DFT results

[DFT-PBEsol] chalcopyrite MgSiAs2 in I-42d: elastic constant C33 = 68.22 GPa, elastic constant C44 = 40.88 GPa, Poisson's ratio (Hill average) = 0.312, longitudinal speed of sound in a polycrystal = 5.240 km/s, transverse speed of sound in a polycrystal = 2.741 km/s, elastic Debye temperature = 319.2 K
[DFT-PBEsol] orthorhombic ZrGeO4 in Cmmm, No. 65, under 1.5 GPa: longest distance from Zr to its first shell of neighbours = 2.107 Å, change in volume = -0.676 %
[vdW-DF-cx] AlB2-type TaB2 (remark: without LO-TO splitting): highest zone-center phonon frequency = 812 cm-1
[DFT (r2SCAN)] monoclinic InGa2Al3N6 in Cm, No. 8, uniaxial strain ε = -0.5% along [001]: mean electron effective mass = 0.25 m_e